Task: estimate the r2SCAN disordered spins, mean field result for FeTe in P42/mmc (transition: Néel).
Answer: Néel temperature in the mean-field approximation from disordered local moments 182 K